Calculated properties

compound; symmetry; case; method; remark; result
monoclinic Sr2SiO4(100); P21/m; 10.4-Å-thick slab; r²SCAN; -; valence band maximum below the vacuum level 5.7 eV
rhombohedral ScAgTe2; R3m; -; GGA-PBEsol; -; V/N 28 A^3/atom
monoclinic SbSeCl; C2/m; ultrathin sheet, 2 layers thick; HISS; -; "theoretical direct band gap 2.095 eV; harmonic mean of the directional hole effective masses 0.586 m_0"
cubic CaCo4Cu3O12; Im-3; -; GGA-PBEsol; -; "electronic DOS in a window of about ±0.4 eV centered on the Fermi energy 0.667 states/eV per atom; spin polarisation near the Fermi level -19.28 %; largest single-site spin moment (m_max) 0.336 μB"
rhombohedral graphite (C); R-3m; Cl substituting for C, 1 in 50; r²SCAN+rVV10; -; "a 2.467 Å; lattice parameter c 10.18 Å"
Fe7Pt6Pd; P4/mmm; -; MACE-MPA-0 (machine-learned potential); -; "C44 102.4 GPa; Poisson's ratio (Voigt–Reuss–Hill average) 0.313"
orthorhombic Y3Au4Si4; Immm; -; GGA-PBEsol; -; "electronic DOS in a window of about ±0.4 eV centered on the Fermi energy 0.372 states/eV per atom; GH 60.75 GPa; Hill-averaged Young's modulus 156.2 GPa; Poisson's ratio (Voigt–Reuss–Hill average) 0.285"
monoclinic Hf5CN4; C2/m; -; SevenNet-l3i5 (machine-learned potential); -; formation enthalpy -1.7 eV per atom
trigonal MnPbTeO6; P312; F_O, 16.7% F-doped; GGA-PBEsol; not the ground state; "cell spin magnetic moment 4 μB; largest single-site spin moment (m_max) 3.247 μB"
monoclinic Cd3TeSe2; C2; -; r²SCAN; doubtful: it includes the strain energy of another functional's geometry; formation enthalpy -0.6 eV per atom
Zr4FeAg; P4/mcc; (110) surface, 9.2 Å film; r²SCAN; -; specific surface energy 1.3 J/m²
tetragonal Ta2V2Cr7WMo4; I-42m; -; MACE-MPA-0 (machine-learned potential); -; "GH 92.79 GPa; Hill-averaged Young's modulus 250.1 GPa; maximum zone-centre phonon frequency ω_max of the modelled cell 298.1 cm-1; ΔE_mix vs. P-4m2 TaVW4Mo2 and P-4m2 TaVCr4Mo2 12.58 meV/atom; Poisson's ratio (Voigt–Reuss–Hill average) 0.348; isotropic aggregate VP 6.238 km s⁻¹"